stannite HgCu₂SiTe₄ (space group I-42m, No. 121) was studied in r2SCAN, where its formation enthalpy equals -0.15 eV atom⁻¹. tin(II) oxalate (space group C2/c, No. 15) was studied in rVV10, where its formation enthalpy equals -1.32 eV atom⁻¹. intermetallic TaNbCu₃Ag₃ (space group P4mm, No. 99) was studied in HSE06, where its formation enthalpy equals 0.34 eV atom⁻¹. Within r2SCAN, the rubidium potassium selenide RbKSe₅ (space group Cm, No. 8) is found to have a formation enthalpy of -0.69 eV atom⁻¹.